Formula; System; Functional; Remark; [m_opt(SOC) − m_opt(no SOC)]/m_opt(no SOC) for the rigid-band pristine host with the same number of electrons [%]
F-43m GaSb host with tellurium incorporated at 3.12% of the antimony lattice positions (5.5×10²⁰ cm⁻³); neutral dopants in a periodic supercell, undoped r2SCAN+rVV10 lattice parameters; r²SCAN; the same calculation in HSE06 missed its lab check; 1